With DFT (PBEsol), we obtain for the band of the bend of OH bonded to two Al (the 4th highest in wavenumber of 6 such; one mode per cell) on a-Al2O3 (7.2 OH/nm²) (1.1 nm² cell) (remark: such values missed their lab check in r2SCAN+rVV10; one small patch, and a learned potential made the glass) a harmonic frequency ω of 991 cm⁻¹.

With r2SCAN-D4//ωB97X-D3(BJ), we obtain for gaseous GeI3 (name: triiodogermyl radical) (remark: not checked against measurements; probably a little low, as the bonds to iodine come out too short) an EA (vertical) of 2.86 eV and a vertical detachment energy of the anion of 3.85 eV.

Calculations on the [Ru(C3H5NO2S)(H2O)3]⁺ cation in water (octahedral, doublet, ligand bound by 1 amine N, 1 carboxyl O and 1 thiol S; ligand, in any protonation state: L-cysteinate) with ωB97M-V/SMD//B3LYP-D4 with no outer waters yield a q_IAO(Ru) of 1.05 e, an intrinsic atomic orbital charge on the L-cysteinate ligand of -0.57 e, an average IAO charge per water ligand of 0.17 e, a highest IAO charge on any H atom of 0.443 e and a spin population at the Ru center of 0.79.

With r2SCAN with semicore states, we obtain for the 96 O atoms in InGaZnO4 in the amorphous phase (defect-free, quenched sample 3) (remark: such values missed their lab check; a learned potential made the glass) a mean absolute ¹⁷O NQCC (C_Q) over all O nuclei of 3.80 MHz, an average magnitude of C_Q(¹⁷O) for the 48 O atoms bonded to 3 metals of 5.04 MHz and an average magnitude of C_Q(¹⁷O) for the 48 O atoms bonded to 4 metals of 2.56 MHz.

With ωB97M-V/SMD//B3LYP-D4, we obtain for F⁻ attack on SiHF2-H in water with cleavage of the Si–H bond (3 further explicit waters, etchant at 1 mol/L, associative path) (remark: this method missed its lab check; the change with temperature is unreliable) a Δ‡G at 80 °C (greatest increase from the reactants or any preceding local minimum) of 97.6 kJ/mol and a log10 of the Eyring rate constant per bond (s⁻¹) at 80 °C and 1 M etchant of -1.6.

Calculations on HBr-treated TiO2 anatase (101) (bare before treatment, 1.7 HBr/nm² adsorbed) (1.16 nm² cell) with r2SCAN+rVV10 yield a mean atoms-in-molecules (AIM) charge by Bader partitioning for added H with O coordination number 1 of 0.63 e and a d_H-O (avg.), added H bound to 1 O of 0.970 angstrom.

Calculations on the type A step edge (close-packed, square-microfaceted) on the nitrogen-terminated (111) face of TiN (Fm-3m) (unreconstructed, one layer high, from the vicinal (113) surface with terraces 4.3 Å wide, lowest-energy edge termination in PBEsol at midway chemical potentials, whose least coordinated atom is N with 3 neighbours, with 0.33 fewer N atoms per period than the crystal and its terraces would have) with RPBE on rescaled PBEsol geometries (remark: the same calculation in r2SCAN+rVV10 missed its lab check; the unreconstructed terrace may be unstable against steps) yield a formation energy per step period at the center of the chemical potential range bounded by the pure elements of -577 meV, an E_step per unit length (μ midway between the pure-element limits) of -190.7 meV/Å, a formation energy per step period at the chemical potential of elemental titanium of -1089 meV and a formation energy per step period at the chemical potential of elemental nitrogen of -66 meV.

Calculations on the reaction Si-H* + SiCl4 → Si-SiCl3* + HCl (ligand exchange on a hydrogen-ended surface) on Si(111):H (one H per top-layer Si) (1.15 nm² cell) with transition-state theory on HSE06-D3(BJ)//r2SCAN+rVV10 with a ωB97M-V cluster correction (remark: not checked against measurements) yield a log10 k for the surface reaction of the adsorbed reactant (k in s⁻¹, 300 °C) of -12.4 and a log10 k for the surface reaction of the adsorbed reactant (k in s⁻¹, 400 °C) of -8.7.

With RPBE, we obtain for HBr on an otherwise clean Ta(110) surface (coverage 0.81 per nm², intact) (remark: at best metastable, as a reacted form is lower in r2SCAN+rVV10) a d_min(Br_ads-Ta_surf) of 3.00 angstrom.

Calculations on dissociative ionization of gaseous CH3CHFCH3 into CH3CFCH3 + H⁺ + 2 e⁻ by electron impact (parent molecule: 2-fluoropropane) with ωB97M-V//ωB97X-D3(BJ) yield a thermodynamic threshold energy at 0 K of 17.57 eV.

With detailed balance with unit sticking on rev-vdW-DF2, we obtain for Al(C2H5)2I adsorbed on Al-terminated γ-TiAl(110) (remark: this method missed its lab check on binding energies; some starts fell apart, so it may be short-lived) a log10(k_des/s⁻¹) at 200 °C of 3.2, a log10(k_des/s⁻¹) at 300 °C of 5.8 and a log10(k_des/s⁻¹) at 400 °C of 7.6.

Calculations on the aqueous half-reaction [VO(H2O)5]²⁺ + H⁺ + e⁻ ⇌ [V(OH)(H2O)5]²⁺ with r2SCAN-D4/SMD//B3LYP-D4 with no outer waters (remark: the same calculation in ωB97M-V/SMD missed its lab check; the method's mean absolute error on like measurements is 0.26 V) yield a standard-state reduction potential referenced to SHE of 0.17 V.